DFT results

| crystal | space group | functional | result |
|---|---|---|---|
| Hf2TaWC4 | I4/mmm | PBEsol | elastic tensor component C33 694.5 GPa; elastic tensor component C44 188.6 GPa; Poisson's ratio (Hill) 0.212; polycrystalline longitudinal sound velocity 6.496 km s⁻¹; speed of sound (shear waves, polycrystal) 3.926 km s⁻¹; Debye characteristic temperature from elastic data 576.3 K |
| MnCo2Al3 | P4/mmm | SOGGA | N(E) within ~0.2 eV of EF 0.503 states/eV per atom; spin polarization P close to the Fermi level -18.94 %; largest atomic spin magnetic moment 1.951 μ_B |